[RPBE] Ag solute atom at the [1-10]-axis Σ11 symmetric tilt CSL boundary on the (113) plane of fcc Rh, Γ = 1/0.84 atoms/nm² (remark: only its sign in r2SCAN was checked against measurements): Rice-Wang change in the work of separation per solute atom (negative if embrittling) (solute at its most stable site on either fracture surface) = -1.14 eV
[RPBE] interstitial F at the (211) twin boundary in θ-CuAl2, Γ = 1/0.74 atoms/nm² (remark: not checked against measurements): Rice-Wang change in the work of separation per solute atom (negative if embrittling) (solute left where the cleavage finds it) = -1.05 eV
[DFT-r2SCAN] C substituting for Si at the coincidence interface of Si-terminated CoSi2(111) with N-terminated WC-type TaN(0001), one solute atom per 0.86 nm², matched at 7:12 surface cells, rotated by 10.9°, TaN strained by -2.2% and -2.2% (remark: this method missed its lab check; an idealized interface, with no sites tried inside the TaN; a lower structure may exist; the clean interface may be only metastable; the conductor would break within itself first; the fracture surfaces are metastable): Rice-Wang change in the work of separation per solute atom (negative if embrittling) (solute on the CoSi2 fracture surface) = 0.25 eV, change in the work of separation per area (solute on the CoSi2 fracture surface) = 0.05 J/m²
[DFT-r2SCAN] Si-site B at the (131) twin boundary in the C54 phase of TiSi2, 0.73 nm² of boundary area per solute atom, cell axes in order of increasing length a, b, c (remark: not checked against measurements): Rice-Wang change in the work of separation per solute atom (negative if embrittling) (solute at its most stable site on either fracture surface) = -0.10 eV, change in the work of separation per area (solute at its most stable site on either fracture surface) = -0.02 J/m², free-surface segregation energy from a substitutional site in bulk TiSi2 (negative if bound) (solute at its most stable site on either fracture surface) = -1.19 eV
[RPBE] O at the coincidence interface of Cu(111) with Ta-terminated trigonal Ta2N(0001), one solute atom per 0.72 nm², matched at 13:9 surface cells, rotated by 13.9°, Ta2N strained by -1.2% and -1.2% (remark: the same calculation in r2SCAN missed its lab check; an idealized interface, with no sites tried inside the Ta2N; the conductor would break within itself first): Rice-Wang change in the work of separation per solute atom (negative if embrittling) (solute on the Ta2N fracture surface) = -2.46 eV
[DFT-r2SCAN] Co at the coincidence interface of Rh(111) with N-terminated TiN(111), one solute atom per 1.00 nm², matched at 16:13 surface cells, rotated by 13.9°, TiN strained by -0.4% and -0.4% (remark: this method missed its lab check; an idealized interface, with no sites tried inside the TiN; the host has moments that may be an artifact): Rice-Wang change in the work of separation per solute atom (negative if embrittling) (solute on the Rh fracture surface) = 0.17 eV, change in the work of separation per area (solute on the Rh fracture surface) = 0.03 J/m²
[RPBE] Ag substituting for Al at the Σ5 (310)[001] symmetric tilt grain boundary in CsCl-type NiAl, one solute atom per 0.78 nm² (remark: not checked against measurements): Rice-Wang change in the work of separation per solute atom (negative if embrittling) (solute left where the cleavage finds it) = 0.04 eV
[DFT-PBEsol] Zr at the fcc Cu Σ5 (210)[001] symmetric tilt GB, Γ = 1/0.86 atoms/nm² (remark: only its sign in r2SCAN was checked against measurements): Rice-Wang change in the work of separation per solute atom (negative if embrittling) (solute at its most stable site on either fracture surface) = 0.67 eV
[DFT-PBEsol] S atom occupying one Al site at a Σ11 (113)/[1-10] symmetric tilt grain boundary in Cu3Au-type Al3Sc, Γ = 1/1.11 atoms/nm² (remark: not checked against measurements): Rice-Wang change in the work of separation per solute atom (negative if embrittling) (solute at its most stable site on either fracture surface) = -1.03 eV
[RPBE] Si at the coincidence interface of Ru(0001) with Si-terminated 3C-SiC(111), area per solute 0.76 nm², supercell with 4:3 surface cells, rotation angle 30°, in-plane strains in SiC of 1.4% and 1.4% (remark: the same calculation in r2SCAN missed its lab check; an idealized interface, with no sites tried inside the SiC): Rice-Wang change in the work of separation per solute atom (negative if embrittling) (solute on the Ru fracture surface) = -0.54 eV
[DFT-r2SCAN] Mn substituting for Ru at the RuAl(110)/Ti-terminated TiN(111) coincidence interface, area per solute 1.64 nm², supercell with 13:21 surface cells, rotation angle 11.3°, in-plane strains in TiN of 1.7% and -1.2% (remark: this method missed its lab check; an idealized interface, with no sites tried inside the TiN; the conductor would break within itself first): Rice-Wang change in the work of separation per solute atom (negative if embrittling) (solute on the RuAl fracture surface) = -0.66 eV, change in the work of separation per area (solute on the RuAl fracture surface) = -0.06 J/m²
[DFT-PBEsol] Co at the (21-31) twin boundary in hcp Ru, one solute atom per 0.93 nm² (remark: only its sign in r2SCAN was checked against measurements): Rice-Wang change in the work of separation per solute atom (negative if embrittling) (solute left where the cleavage finds it) = 0.35 eV
[DFT-r2SCAN] Mn at the Cu(001)/TiN(001) coincidence interface, area per solute 0.83 nm², supercell with 13:9 surface cells, rotation angle 33.7°, in-plane strains in TiN of 1.5% and 1.5% (remark: this method missed its lab check; an idealized interface, with no sites tried inside the TiN): Rice-Wang change in the work of separation per solute atom (negative if embrittling) (solute on the Cu fracture surface) = 0.30 eV, change in the work of separation per area (solute on the Cu fracture surface) = 0.06 J/m²
[DFT-r2SCAN] Sb substituting for Si at the coincidence interface of tetragonal MoSi2(110) with Si-terminated 3C-SiC(111), one solute atom per 0.71 nm², matched at 4:9 surface cells, rotated by 0.1°, SiC strained by -2% and -2.3% (remark: this method missed its lab check; an idealized interface, with no sites tried inside the SiC; includes a transfer of charge that parted faces wouldn't have): Rice-Wang change in the work of separation per solute atom (negative if embrittling) (solute on the SiC fracture surface) = -2.44 eV, change in the work of separation per area (solute on the SiC fracture surface) = -0.55 J/m²
[RPBE] W at the Mo(110)/TiN(111) coincidence interface with N-terminated TiN, area per solute 0.98 nm², supercell with 14:13 surface cells, rotation angle 0.8°, in-plane strains in TiN of 0.2% and -2.7% (remark: the same calculation in r2SCAN missed its lab check; an idealized interface, with no sites tried inside the TiN; the fracture surfaces are metastable): Rice-Wang change in the work of separation per solute atom (negative if embrittling) (solute on the Mo fracture surface) = 0.00 eV
[DFT-r2SCAN] Ti at the Cu(111)/TaN(0001) coincidence interface with Ta-terminated WC-type TaN, area per solute 0.66 nm², supercell with 4:3 surface cells, rotation angle 30°, in-plane strains in TaN of -0.6% and -0.6% (remark: this method missed its lab check; an idealized interface, with no sites tried inside the TaN; the host has moments that may be an artifact; the conductor would break within itself first): Rice-Wang change in the work of separation per solute atom (negative if embrittling) (solute on the Cu fracture surface) = 0.30 eV, change in the work of separation per area (solute on the Cu fracture surface) = 0.07 J/m²
[DFT-r2SCAN] Si at the Σ5 (310)[001] symmetric tilt grain boundary in fcc Al, one solute atom per 1.01 nm² (remark: only its sign was checked against measurements): Rice-Wang change in the work of separation per solute atom (negative if embrittling) (solute at its most stable site on either fracture surface) = -0.25 eV, change in the work of separation per area (solute at its most stable site on either fracture surface) = -0.04 J/m²
[DFT-PBEsol] Ag replacing Ni at the (110) twin boundary in NiSi with the MnP structure, Γ = 1/0.68 atoms/nm² (remark: not checked against measurements; the fracture surfaces are metastable): Rice-Wang change in the work of separation per solute atom (negative if embrittling) (solute at its most stable site on either fracture surface) = -1.46 eV
[RPBE] H at the Σ5 (001) twist grain boundary in bcc Mo, one solute atom per 0.99 nm² (remark: only its sign in r2SCAN was checked against measurements): Rice-Wang change in the work of separation per solute atom (negative if embrittling) (solute left where the cleavage finds it) = -0.48 eV
[DFT-PBEsol] S at the coincidence interface of Ir(111) with Ti(0001), one solute atom per 1.02 nm², matched at 16:13 surface cells, rotated by 13.9°, Ti strained by 2.7% and 2.7% (remark: the same calculation in r2SCAN missed its lab check; an idealized interface, with no sites tried inside the Ti; the interface's composition is only metastable; a lower structure may exist; a lower, rearranged form isn't counted; the conductor would break within itself first): Rice-Wang change in the work of separation per solute atom (negative if embrittling) (solute on the Ti fracture surface) = -4.30 eV
[DFT-PBEsol] interstitial H at the metastable form of the coincidence interface of Si-terminated NiSi2(111) with N-terminated TiN(111), area per solute 0.88 nm², supercell with 7:12 surface cells, rotation angle 10.9°, in-plane strains in TiN of -2.8% and -2.8% (remark: the same calculation in r2SCAN missed its lab check; an idealized interface, with no sites tried inside the TiN; the clean interface may be only metastable; the conductor would break within itself first; the fracture surfaces are metastable): Rice-Wang change in the work of separation per solute atom (negative if embrittling) (solute on the TiN fracture surface) = -1.42 eV
[RPBE] C interstitial at the Σ5 (310)/[001] symmetric tilt GB in NiSi2 (fluorite structure), Γ = 1/0.92 atoms/nm² (remark: not checked against measurements; the fracture surfaces are metastable; the cut leaves faces that lie above the crystal's plain ones): Rice-Wang change in the work of separation per solute atom (negative if embrittling) (solute left where the cleavage finds it) = 0.20 eV
[DFT-PBEsol] H at the Cu(111)/3C-SiC(111) coincidence interface with Si-terminated SiC, area per solute 0.72 nm², supercell with 13:9 surface cells, rotation angle 13.9°, in-plane strains in SiC of -1.4% and -1.4% (remark: the same calculation in r2SCAN missed its lab check; an idealized interface, with no sites tried inside the SiC; the conductor would break within itself first; includes a transfer of charge that parted faces wouldn't have): Rice-Wang change in the work of separation per solute atom (negative if embrittling) (solute on the SiC fracture surface) = -1.67 eV
[DFT-r2SCAN] C at the Mo(110)/TaN(0001) coincidence interface with N-terminated WC-type TaN, area per solute 1.05 nm², supercell with 15:14 surface cells, rotation angle 0.4°, in-plane strains in TaN of 1.4% and -0.7% (remark: this method missed its lab check; an idealized interface, with no sites tried inside the TaN; the fracture surfaces are metastable): Rice-Wang change in the work of separation per solute atom (negative if embrittling) (solute on the TaN fracture surface) = 1.68 eV, change in the work of separation per area (solute on the TaN fracture surface) = 0.26 J/m²
[DFT-r2SCAN] Cl-for-Si substitution at the (114)[1-10] symmetric tilt grain boundary in MoSi2 with the C11b structure, Γ = 1/0.81 atoms/nm² (remark: not checked against measurements; the host has moments that may be an artifact; the fracture surfaces are metastable): Rice-Wang change in the work of separation per solute atom (negative if embrittling) (solute left where the cleavage finds it) = -2.64 eV, change in the work of separation per area (solute left where the cleavage finds it) = -0.52 J/m², free-surface segregation energy from a substitutional site in bulk MoSi2 (negative if bound) (solute left where the cleavage finds it) = -4.71 eV
[RPBE] P substituting for W at the (103)[010] symmetric tilt grain boundary in C11b WSi2, one solute atom per 1.00 nm² (remark: not checked against measurements): Rice-Wang change in the work of separation per solute atom (negative if embrittling) (solute at its most stable site on either fracture surface) = -3.49 eV
[DFT-PBEsol] Co at the Σ5 (310)[001] symmetric tilt grain boundary in bcc Nb, one solute atom per 0.86 nm² (remark: only its sign in r2SCAN was checked against measurements; the two sides sheared, so it depends on the coverage): Rice-Wang change in the work of separation per solute atom (negative if embrittling) (solute at its most stable site on either fracture surface) = 0.78 eV
[RPBE] S solute atom at the [1-10]-axis Σ11 symmetric tilt CSL boundary on the (113) plane of fcc Ir, Γ = 1/0.86 atoms/nm² (remark: only its sign in r2SCAN was checked against measurements): Rice-Wang change in the work of separation per solute atom (negative if embrittling) (solute left where the cleavage finds it) = -3.79 eV
[rev-vdW-DF2] O at the coincidence interface of Ir(111) with two sheets of graphene, solute density one per 0.83 nm², 13:16 coincidence cell, 13.9° rotation, graphene strained by -0.5% and -0.5% (remark: the same calculation in r2SCAN missed its lab check; an idealized interface, with no sites tried inside the graphene): Rice-Wang change in the work of separation per solute atom (negative if embrittling) (solute on the Ir fracture surface) = -0.22 eV
[RPBE] C segregated to the coincidence interface between Rh(111) and Ti(0001), one impurity atom per 1.00 nm², near-coincidence match of 16:13 surface cells, in-plane rotation 13.9°, misfit accommodated by straining the titanium 1.6% and 1.6% (remark: the same calculation in r2SCAN missed its lab check; an idealized interface, with no sites tried inside the Ti; a lower structure may exist; the conductor would break within itself first): Rice-Wang change in the work of separation per solute atom (negative if embrittling) (solute on the Rh fracture surface) = -0.15 eV
[DFT-r2SCAN] Σ5 (310)[001] symmetric tilt coincidence-site-lattice boundary in CsCl-type RhAl with P occupying the Al site, Γ = 1/0.84 atoms/nm² (remark: not checked against measurements): Rice-Wang change in the work of separation per solute atom (negative if embrittling) (solute left where the cleavage finds it) = -0.68 eV, change in the work of separation per area (solute left where the cleavage finds it) = -0.13 J/m², free-surface segregation energy from a substitutional site in bulk RhAl (negative if bound) (solute left where the cleavage finds it) = -2.34 eV
[DFT-r2SCAN] Cl substituting for Ti at the coincidence interface of C54 TiSi2(001) with Ru(0001), one solute atom per 0.79 nm², matched at 1:3 surface cells, rotated by 29.9°, Ru strained by 2% and 1.4%, with a the shortest axis and c the longest (remark: this method missed its lab check; an idealized interface, with no sites tried inside the Ru; the conductor would break within itself first): Rice-Wang change in the work of separation per solute atom (negative if embrittling) (solute on the TiSi2 fracture surface) = -5.77 eV, change in the work of separation per area (solute on the TiSi2 fracture surface) = -1.18 J/m²